According to GGA-PBEsol, Y2Co2Ga in P4/mbm has a stiffness matrix element C13 of 81.70 GPa, a stiffness matrix element C33 of 131.3 GPa, a stiffness matrix element C44 of 55.08 GPa, a highest zone-center phonon frequency of the computed cell of 255.6 cm⁻¹, a largest atomic spin magnetic moment of 0.417 Bohr magnetons and a Poisson's ratio (Voigt–Reuss–Hill average) of 0.318.

At the GGA-PBEsol level, Pb₇S₆Te in #166 shows a stiffness matrix element C13 of 44.63 GPa, a stiffness matrix element C33 of 81.48 GPa, a stiffness matrix element C44 of 49.65 GPa and a Poisson's ratio (Voigt–Reuss–Hill average) of 0.266.

According to GGA-PBEsol, Mg2Ge3O8 in P63mc has a stiffness matrix element C13 of 85.03 GPa, a stiffness matrix element C33 of 190.1 GPa, a stiffness matrix element C44 of 49.96 GPa and a Poisson's ratio (Voigt–Reuss–Hill average) of 0.296.

According to GGA-PBEsol, the copper platinum fluoride CuPtF₆ in #148 has a stiffness matrix element C13 of 36.47 GPa, a stiffness matrix element C33 of 88.89 GPa, a stiffness matrix element C44 of 14.98 GPa, a largest atomic spin magnetic moment of 0.660 Bohr magnetons, a Poisson's ratio (Voigt–Reuss–Hill average) of 0.324 and a polycrystalline longitudinal sound velocity of 3.023 km/s.

According to GGA-PBEsol, the zirconium gallium nitride Zr₂GaN in #160 has a stiffness matrix element C13 of 97.98 GPa, a stiffness matrix element C33 of 261.3 GPa, a stiffness matrix element C44 of 98.77 GPa, a Poisson's ratio (Voigt–Reuss–Hill average) of 0.245, a polycrystalline longitudinal sound velocity of 6.327 km/s and a transverse elastic wave velocity in the polycrystal of 3.678 km/s.

At the GGA-PBEsol level, Rb2K2CdP2 in R-3m shows a stiffness matrix element C13 of 6.70 GPa, a stiffness matrix element C33 of 39.59 GPa, a stiffness matrix element C44 of 5.63 GPa, a Poisson's ratio (Voigt–Reuss–Hill average) of 0.288, a polycrystalline longitudinal sound velocity of 3.143 km/s and a transverse elastic wave velocity in the polycrystal of 1.714 km/s.

At the GGA-PBEsol level, Co3PdNi2 in P4/mmm shows a stiffness matrix element C13 of 174.5 GPa, a stiffness matrix element C33 of 310.5 GPa, a stiffness matrix element C44 of 149.1 GPa, a largest atomic spin magnetic moment of 1.762 Bohr magnetons, a Poisson's ratio (Voigt–Reuss–Hill average) of 0.292 and a polycrystalline longitudinal sound velocity of 6.140 km/s.

According to GGA-PBEsol, the Zr-Au-Zn compound Zr₂AuZn in #123 has a stiffness matrix element C13 of 123.4 GPa, a stiffness matrix element C33 of 165.6 GPa, a stiffness matrix element C44 of 67.95 GPa and a Poisson's ratio (Voigt–Reuss–Hill average) of 0.378.

At the GGA-PBEsol level, the cadmium zinc sulfide Cd₄ZnS₅ in #82 shows a stiffness matrix element C13 of 56.80 GPa, a stiffness matrix element C33 of 79.99 GPa, a stiffness matrix element C44 of 29.34 GPa and a Poisson's ratio (Voigt–Reuss–Hill average) of 0.359.

According to GGA-PBEsol, the Nb-W-Mo compound Nb₂WMo in #123 has a stiffness matrix element C13 of 157.4 GPa, a stiffness matrix element C33 of 408.1 GPa, a stiffness matrix element C44 of 67.05 GPa, a Poisson's ratio (Voigt–Reuss–Hill average) of 0.340, a polycrystalline longitudinal sound velocity of 5.496 km/s and a transverse elastic wave velocity in the polycrystal of 2.707 km/s.

According to GGA-PBEsol, the Ti-Ni compound Ti₃Ni₁₃ in #187 has a stiffness matrix element C13 of 131.5 GPa, a stiffness matrix element C33 of 394.8 GPa, a stiffness matrix element C44 of 78.82 GPa, a largest atomic spin magnetic moment of 0.632 Bohr magnetons and a Poisson's ratio (Voigt–Reuss–Hill average) of 0.311.

According to r²SCAN, the Fe-Co-Pd compound FeCo₃Pd₂ in #164 has a stiffness matrix element C13 of 112.3 GPa, a stiffness matrix element C33 of 354.3 GPa, a stiffness matrix element C44 of 50.75 GPa, a largest atomic spin magnetic moment of 2.996 Bohr magnetons, a Poisson's ratio (Voigt–Reuss–Hill average) of 0.355 and a polycrystalline longitudinal sound velocity of 5.233 km/s.

According to GGA-PBEsol, TaFe4Al3 in P4/mmm has a stiffness matrix element C13 of 131.9 GPa, a stiffness matrix element C33 of 344.2 GPa, a stiffness matrix element C44 of 125.0 GPa, a largest atomic spin magnetic moment of 0.709 Bohr magnetons, a Poisson's ratio (Voigt–Reuss–Hill average) of 0.255 and a polycrystalline longitudinal sound velocity of 6.623 km/s.

At the GGA-PBEsol level, the Fe-Co-Pt-Ni compound FeCo₂Pt₅Ni₂ in #123 shows a stiffness matrix element C13 of 189.1 GPa, a stiffness matrix element C33 of 338.2 GPa, a stiffness matrix element C44 of 139.2 GPa, a largest atomic spin magnetic moment of 2.891 Bohr magnetons, a Poisson's ratio (Voigt–Reuss–Hill average) of 0.299 and a polycrystalline longitudinal sound velocity of 4.989 km/s.

At the r²SCAN level, Hf4CoZn in P4/mmm shows a stiffness matrix element C13 of 96.84 GPa, a stiffness matrix element C33 of 164.5 GPa, a stiffness matrix element C44 of 86.70 GPa, a largest atomic spin magnetic moment of 1.391 Bohr magnetons, a Poisson's ratio (Voigt–Reuss–Hill average) of 0.274 and a polycrystalline longitudinal sound velocity of 4.128 km/s.

At the BEEF-vdW level, AlGa₇Te₃Se₅ in #156 shows a stiffness matrix element C13 of 4.34 GPa, a stiffness matrix element C33 of 17.57 GPa, a stiffness matrix element C44 of 3.29 GPa and a Poisson's ratio (Voigt–Reuss–Hill average) of 0.255.

According to GGA-PBEsol, Zn₂Cd₃S₃Te₂ in #119 has a stiffness matrix element C13 of 48.19 GPa, a stiffness matrix element C33 of 72.53 GPa, a stiffness matrix element C44 of 25.77 GPa, a Poisson's ratio (Voigt–Reuss–Hill average) of 0.344, a polycrystalline longitudinal sound velocity of 3.956 km/s and a transverse elastic wave velocity in the polycrystal of 1.927 km/s.

According to GGA-PBEsol, HfTiZnGa in I-4m2 has a stiffness matrix element C13 of 105.0 GPa, a stiffness matrix element C33 of 168.8 GPa, a stiffness matrix element C44 of 99.66 GPa, a Poisson's ratio (Voigt–Reuss–Hill average) of 0.307, a polycrystalline longitudinal sound velocity of 4.631 km/s and a transverse elastic wave velocity in the polycrystal of 2.444 km/s.

According to GGA-PBEsol, the scandium zirconium phosphide ScZrP₂ in #166 has a stiffness matrix element C13 of 90.30 GPa, a stiffness matrix element C33 of 190.2 GPa, a stiffness matrix element C44 of 104.0 GPa, a Poisson's ratio (Voigt–Reuss–Hill average) of 0.247, a polycrystalline longitudinal sound velocity of 7.015 km/s and a transverse elastic wave velocity in the polycrystal of 4.068 km/s.

According to GGA-PBEsol, the Y-Fe-Co compound Y₂FeCo₃ in #194 has a stiffness matrix element C13 of 85.07 GPa, a stiffness matrix element C33 of 183.6 GPa, a stiffness matrix element C44 of 29.64 GPa, a largest atomic spin magnetic moment of 2.190 Bohr magnetons, a Poisson's ratio (Voigt–Reuss–Hill average) of 0.364 and a polycrystalline longitudinal sound velocity of 4.671 km/s.

According to GGA-PBEsol, the Ir-Co compound Ir₃Co₄ in #166 has a stiffness matrix element C13 of 138.1 GPa, a stiffness matrix element C33 of 511.6 GPa, a stiffness matrix element C44 of 131.3 GPa, a largest atomic spin magnetic moment of 1.700 Bohr magnetons, a Poisson's ratio (Voigt–Reuss–Hill average) of 0.263 and a polycrystalline longitudinal sound velocity of 5.658 km/s.

At the GGA-PBEsol level, the Fe-Pt-Pd-Ni compound Fe₅Pt₃PdNi in #99 shows a stiffness matrix element C13 of 164.4 GPa, a stiffness matrix element C33 of 326.0 GPa, a stiffness matrix element C44 of 131.1 GPa, a largest atomic spin magnetic moment of 2.895 Bohr magnetons, a Poisson's ratio (Voigt–Reuss–Hill average) of 0.290 and a polycrystalline longitudinal sound velocity of 5.260 km/s.

According to GGA-PBEsol, the Yb-Hg compound YbHg₂ in #191 has a stiffness matrix element C13 of 26.47 GPa, a stiffness matrix element C33 of 74.77 GPa, a stiffness matrix element C44 of 16.77 GPa, a Poisson's ratio (Voigt–Reuss–Hill average) of 0.314, a polycrystalline longitudinal sound velocity of 2.589 km/s and a transverse elastic wave velocity in the polycrystal of 1.349 km/s.

At the GGA-PBEsol level, the La-Y-Sc compound La₂YSc in #160 shows a stiffness matrix element C13 of 17.45 GPa, a stiffness matrix element C33 of 73.80 GPa, a stiffness matrix element C44 of 19.11 GPa, a Poisson's ratio (Voigt–Reuss–Hill average) of 0.258, a polycrystalline longitudinal sound velocity of 3.371 km/s and a transverse elastic wave velocity in the polycrystal of 1.926 km/s.

According to GGA-PBEsol, CrMn2Si in P4/mmm has a stiffness matrix element C13 of 202.9 GPa, a stiffness matrix element C33 of 467.5 GPa, a stiffness matrix element C44 of 131.9 GPa, a Poisson's ratio (Voigt–Reuss–Hill average) of 0.298, a polycrystalline longitudinal sound velocity of 7.841 km/s and a transverse elastic wave velocity in the polycrystal of 4.209 km/s.

At the GGA-PBEsol level, Ta2RuPt in I4/mmm shows a stiffness matrix element C13 of 206.3 GPa, a stiffness matrix element C33 of 447.3 GPa, a stiffness matrix element C44 of 131.4 GPa and a Poisson's ratio (Voigt–Reuss–Hill average) of 0.344.

At the GGA-PBEsol level, La2FeGaC in P4/mmm shows a stiffness matrix element C13 of 35.49 GPa, a stiffness matrix element C33 of 280.4 GPa, a stiffness matrix element C44 of 34.93 GPa, a largest atomic spin magnetic moment of 0.509 Bohr magnetons, a Poisson's ratio (Voigt–Reuss–Hill average) of 0.300 and a polycrystalline longitudinal sound velocity of 4.678 km/s.

According to GGA-PBEsol, the Ta-Pd-Zn compound TaPdZn₂ in #123 has a stiffness matrix element C13 of 161.2 GPa, a stiffness matrix element C33 of 169.4 GPa, a stiffness matrix element C44 of 114.9 GPa, a Poisson's ratio (Voigt–Reuss–Hill average) of 0.359, a polycrystalline longitudinal sound velocity of 4.490 km/s and a transverse elastic wave velocity in the polycrystal of 2.104 km/s.

At the GGA-PBEsol level, the Fe-Co-Pt compound Fe₁₃Co₂Pt in #123 shows a stiffness matrix element C13 of 164.7 GPa, a stiffness matrix element C33 of 285.4 GPa, a stiffness matrix element C44 of 132.4 GPa, a largest atomic spin magnetic moment of 2.607 Bohr magnetons and a Poisson's ratio (Voigt–Reuss–Hill average) of 0.298.

At the GGA-PBEsol level, the lithium silver chloride LiAg₃Cl₄ in #121 shows a stiffness matrix element C13 of 31.64 GPa, a stiffness matrix element C33 of 34.66 GPa, a stiffness matrix element C44 of 4.75 GPa, a Poisson's ratio (Voigt–Reuss–Hill average) of 0.452, a polycrystalline longitudinal sound velocity of 3.025 km/s and a transverse elastic wave velocity in the polycrystal of 0.899 km/s.

At the GGA-PBEsol level, Co6PdNi in P3m1 shows a stiffness matrix element C13 of 133.2 GPa, a stiffness matrix element C33 of 417.9 GPa, a stiffness matrix element C44 of 88.77 GPa, a largest atomic spin magnetic moment of 1.798 Bohr magnetons, a Poisson's ratio (Voigt–Reuss–Hill average) of 0.305 and a polycrystalline longitudinal sound velocity of 6.144 km/s.

At the GGA-PBEsol level, the K-Li-Ac-Bi compound KLi₂AcBi₂ in #164 shows a stiffness matrix element C13 of 11.59 GPa, a stiffness matrix element C33 of 24.03 GPa, a stiffness matrix element C44 of 18.46 GPa, a Poisson's ratio (Voigt–Reuss–Hill average) of 0.155, a polycrystalline longitudinal sound velocity of 2.772 km/s and a transverse elastic wave velocity in the polycrystal of 1.772 km/s.